1. zinc thioindate (ZnIn2S4), nanosheet, in-plane strain: +2.4%, biaxial: PBE+D4 lowest optical phonon frequency at Γ (imaginary shown as negative) 25.42 cm^-1
2. InGaP2 (space group P3m1), ε_[11-20] = +1%, uniaxial: GGA-PBEsol mean transverse strain ε_trans -0.249 %
3. GeSi3O8 (space group C2/m), (010) in-plane biaxial strain of +1%: GGA-PBE effective mass of electrons 0.41 m₀
4. Co2ZrSnH6 (space group Amm2), (001) in-plane biaxial strain of +1.6%: GGA-PBEsol density of states within about 0.2 eV of the Fermi energy 0.490 states/eV per atom, spin polarisation near the Fermi level -5.40 %, max. atomic spin moment ms 0.308 μ_B, energy relative to the unstrained structure 2.932 meV per atom, ⟨σ∥⟩ (tension positive) 3.570 GPa
5. Al3BN4 (space group P3m1), at 4 GPa: DFT-LDA cell length a 2.945 Å, cell length c 9.531 Å, crystal density 3.427 g cm⁻³, mean distance to the closest neighbouring atom 1.736 Å, minimum distance from B to its nearest neighbors 1.503 Å, distance from B to its farthest first-shell neighbor 1.503 Å
6. Ga3AlP4 (space group R3m), at 3 GPa: GGA-PBE cell length a 3.847 Å, cell length c 75.36 Å, crystal density 3.713 g cm⁻³, mean distance to the closest neighbouring atom 2.355 Å, minimum distance from Ga to its nearest neighbors 2.354 Å, distance from Ga to its farthest first-shell neighbor 2.361 Å
7. TiWN2 (space group P-6m2), under biaxial strain of +2% in the (0001) plane, other dimensions fixed: GGA-PBEsol mean distance to the closest neighbouring atom 2.153 Å, minimum distance from N to its nearest neighbors 2.141 Å, distance from N to its farthest first-shell neighbor 2.190 Å
8. silicon(IV) oxide (SiO2) (space group P6222), (10-10) in-plane biaxial strain of +1.5%: GGA-PBE (remark: doubtful) energy relative to the unstrained structure 3.876 meV per atom
9. GeSn3C6 (space group Cm): PET-MAD-S 1.6 (machine-learned potential) volume per atom 16 Å^3/atom
10. HfZrS4 (space group P2/m), +2% biaxial strain in the (100) plane: PBE0@PBE calculated Eg (direct) 2.569 eV
11. Cd5HgS6 (space group Cm): r2SCAN meta-GGA volume per atom 26 Å^3/atom
12. NbTi3O8 (space group C222), under +3% shear between [100] and [010]: GGA-PBE max. atomic spin moment ms 0.163 μ_B, energy relative to the unstrained structure 1.422 meV per atom, shear stress component 1.242 GPa
13. WReSe4, nanosheet: DFT-LDA WF 4.4 eV
14. hexagonal mercury monoxide: revPBE+D3(BJ) calculated Eg (direct) 1.297 eV
15. pyrochlore lead pyrotantalate (space group Fd-3m): GGA-PBE (remark: doubtful) hole eff. mass (directional harmonic avg.) 2.139 m₀
16. InGa2AlAs4 (space group Pm), +2.4% uniaxial strain along [010], other dimensions held: PET-MAD-S 1.6 (machine-learned potential) energy relative to the unstrained structure 4.930 meV per atom, uniaxial stress (tension positive) 2.669 GPa